Computed values

crystal; space group; system; method; magnetization M [μB per atom]
HfZr3Co4Ni4In4; P-43m; -; BLYP; 0.21
η-Mn3N2; I4/mmm; spins alternating (100) planes; HSE06; 0.00